First-principles data

| Formula | Symmetry | Functional | Calculated band gap [eV] |
|---|---|---|---|
| C2 Sc1 | P6/mmm, no. 191 | MS0 | 0.0 |